Computed values

formula, symmetry, method, remark, enthalpy of mixing ΔH_mix from the Cm end members Cd₃Ga₂GeO₈ and Zn₃Ga₂GeO₈ [meV/atom]
ZnCd₂Ga₂GeO₈, Cm, SevenNet-0 (machine-learned potential), doubtful: the cell and its end members may not have kept one structure, -14.00